DFT results

Substitutional Sb on the Te site (9-fold site) in WSnS2Te2 (Cm, No. 8) (1 out of 12) was studied in BEEF-vdW, where its electronic density of states near the Fermi level (within about 0.4 eV) equals 0.385 states/eV per atom.

A (11-20) slab of Cs2K2HgSb2 (R-3m, No. 166) (15.2 Å thin film) was studied in DFT (PBEsol), where its ionization energy equals 2.90 eV.

SrCaCr2O8 (I-4m2, No. 119) was studied in DFT (r2SCAN), where its conduction-band effective mass equals 1.41 mₑ.

Substitutional Bi on the Sb site in Y4Sb3 (I-43d, No. 220) (1 out of 12) was studied in DFT (r2SCAN), where its substitutional energy equals 0.61 eV.

Within r2SCAN+rVV10, a neutral Cl vacancy defect in Cs2TlMnCl6 (Fm-3m, No. 225) (40-atom simulation cell, with respect to the elemental phases) is found to have an E_form of 1.37 eV.

A neutral B vacancy (9-fold site) in MoMn2B4 (Immm) (35-atom cell, from the pure elements) was studied in DFT (PBEsol), where its E_form equals 1.69 eV.

Within optB88-vdW, a (110) slab of Ir2ZnAl (Fm-3m, No. 225) (10.6 Å thin film) (remark: doubtful) is found to have an electronic density of states near the Fermi level (within about 0.2 eV) of 0.490 states/eV per atom.

antiperovskite Sr3SnO (Pm-3m) was studied in DFT (r2SCAN), where its a equals 5.148 Å. As measured, it has a = 5.12 Å (perovskite type, X-ray diffraction).